DFT results

model Cu native oxide (Cu2O(100), [μ-OH] = 5.6 nm⁻²) vs. a-SiO2 ([OH] = 4.1 nm⁻²), initial uptake of dicarbonyl(cyclopentadienyl)(ethyl)ruthenium with no inhibitor, at 10 Pa precursor by transition-state theory on rev-vdW-DF2//r2SCAN+rVV10 (no better than guessing on published processes) (remark: this method missed its lab check on sticking probabilities; first steps on ideal surfaces, not a film's selectivity; one patch of a glass that a learned potential made; the limits are for a further step that takes 1 s or no time; the slab has a lower form; this approach missed its lab check on selectivity; uptake on SiO2 is rough; uptake on oxidised Cu may be too high) → lower bound on log₁₀(r_Cu,ox/r_SiO2) for oxidized Cu at 350 °C -5.8, upper bound on log10(r_ox-Cu/r_SiO2) at 350 °C -4.6